formula  symmetry  theory  frequency of the lowest Γ-point optical mode (negative values denote imaginary frequencies) [cm^-1]  ε∞ (isotropic average)  static refractive index n(0) averaged over directions
ZnTiO3  Cmc21  DFT-PBEsol  47.80  6.087  2.467